Calculated properties

| compound | symmetry | theory | result |
|---|---|---|---|
| ordered TiSi0.5Ge0.5 | P2/m, #10 | optB88-vdW | density of states within about 0.2 eV of the Fermi level 0.570 states/eV per atom; mean Fermi velocity 3.530 10⁵ m/s |
| ScPt2In | P4/mmm, #123 | HSE | density of states within about 0.2 eV of the Fermi level 0.321 states/eV per atom; shear modulus (Hill average) 55.04 GPa; Young's modulus (Hill average) 147.5 GPa; elastic constant C11 198.2 GPa; elastic constant C12 151.9 GPa; elastic constant C13 108.8 GPa |